Calculated properties

According to r²SCAN+rVV10, Li₂PbI₄ (C2/m) has a number of 6s electrons per lead atom in filled states of 2.0, a normalized first moment of the occupied Pb 6s projected density of states about the VBM of -6.91 eV, a number of 6p electrons per lead atom in filled states of 1.6, a number of 5p electrons per iodine atom in filled states of 5.5 and a normalized first moment of the occupied I 5p projected density of states about the VBM of -1.53 eV.
According to r²SCAN+rVV10, CsGaSe₂-mC64 (C2/c) has a number of 5p electrons per cesium atom in filled states of 6.0, a normalized first moment of the occupied Cs 5p projected density of states about the VBM of -7.89 eV, a number of 4s electrons per gallium atom in filled states of 1.0, a normalized first moment of the occupied Ga 4s projected density of states about the VBM of -6.62 eV, a number of 4p electrons per gallium atom in filled states of 1.8 and a number of 4p electrons per selenium atom in filled states of 4.7.
According to r²SCAN+rVV10, Na₂UHf₂Te₆ (C2/m) has a number of 5p electrons per tellurium atom in filled states of 4.6 and an occupied Te 5p band center relative to the Fermi level of -3.43 eV.
At the r²SCAN+rVV10 level, Rb₂Li₃Br₅ (C2/m) shows a number of 4p electrons per rubidium atom in filled states of 6.0, a normalized first moment of the occupied Rb 4p projected density of states about the VBM of -9.01 eV, a number of 4p electrons per bromine atom in filled states of 5.8 and a normalized first moment of the occupied Br 4p projected density of states about the VBM of -1.03 eV.
According to r²SCAN, Ti₂Bi (I4/mmm) has a number of 3d electrons per titanium atom in filled states of 2.9, an occupied Ti 3d band center relative to the Fermi level of -1.49 eV, a number of 6s electrons per bismuth atom in filled states of 1.7, an occupied Bi 6s band center relative to the Fermi level of -11.54 eV, a number of 6p electrons per bismuth atom in filled states of 3.9 and an occupied Bi 6p band center relative to the Fermi level of -3.24 eV.
At the r²SCAN level, HgCd₄O₅ (C2/m) shows a number of 5d electrons per mercury atom in filled states of 9.9, an occupied Hg 5d band center relative to the Fermi level of -5.34 eV, a number of 4d electrons per cadmium atom in filled states of 9.9, an occupied Cd 4d band center relative to the Fermi level of -6.88 eV, a number of 2p electrons per oxygen atom in filled states of 5.3 and an occupied O 2p band center relative to the Fermi level of -2.28 eV.
At the r²SCAN level, In(OH)₃ (R3̄) shows a number of 1s electrons per hydrogen atom in filled states of 0.3 and a normalized first moment of the occupied H 1s projected density of states about the VBM of -5.04 eV.
At the r²SCAN level, Sc4SnSiN (Cmcm) shows a number of 3d electrons per scandium atom in filled states of 1.7, an occupied Sc 3d band center relative to the Fermi level of -2.57 eV, a number of 5s electrons per tin atom in filled states of 1.4, an occupied Sn 5s band center relative to the Fermi level of -8.01 eV, a number of 5p electrons per tin atom in filled states of 3.4 and an occupied Sn 5p band center relative to the Fermi level of -2.45 eV.
According to r²SCAN+rVV10, C10H16CuIN4S2 (C2/c) has a number of 2p electrons per carbon atom in filled states of 2.7, a normalized first moment of the occupied C 2p projected density of states about the VBM of -6.47 eV, a number of 3p electrons per sulfur atom in filled states of 4.5, a normalized first moment of the occupied S 3p projected density of states about the VBM of -2.96 eV, a number of 5p electrons per iodine atom in filled states of 5.6 and a normalized first moment of the occupied I 5p projected density of states about the VBM of -1.72 eV.
According to r²SCAN, KV₃O₈ (P2₁/m) has a number of 3p electrons per potassium atom in filled states of 6.0, a normalized first moment of the occupied K 3p projected density of states about the VBM of -10.82 eV, a number of 3d electrons per vanadium atom in filled states of 2.9, a normalized first moment of the occupied V 3d projected density of states about the VBM of -3.16 eV, a number of 2p electrons per oxygen atom in filled states of 4.7 and a normalized first moment of the occupied O 2p projected density of states about the VBM of -2.23 eV.
At the r²SCAN level, VMoRh₃ (C2/c) shows a number of 3d electrons per vanadium atom in filled states of 3.7, an occupied V 3d band center relative to the Fermi level of -2.01 eV, a number of 4d electrons per molybdenum atom in filled states of 5.1, an occupied Mo 4d band center relative to the Fermi level of -2.86 eV, a number of 4d electrons per rhodium atom in filled states of 8.2 and an occupied Rh 4d band center relative to the Fermi level of -3.11 eV.
At the r²SCAN+rVV10 level, Ba₂AlSbTe₅ (Pnma) shows a number of 5p electrons per barium atom in filled states of 6.0, a normalized first moment of the occupied Ba 5p projected density of states about the VBM of -12.92 eV, a number of 3p electrons per aluminum atom in filled states of 2.0, a number of 5s electrons per antimony atom in filled states of 1.9, a normalized first moment of the occupied Sb 5s projected density of states about the VBM of -8.43 eV and a number of 5p electrons per antimony atom in filled states of 2.8.